compound & space group & system & method & remark & result \\
\hline
TiTaMoRu intermetallic & F$\bar{4}$3m, #216 & - & rMS-RPBEl & - & density of states within about 0.4 eV of the Fermi level 0.670 states/eV per atom \\
MgZrSb & I4/mmm & (001) surface, 22.1 Å film & r²SCAN+SOC & doubtful: it includes the strain energy of another functional's geometry & surface energy 0.57 J/m² \\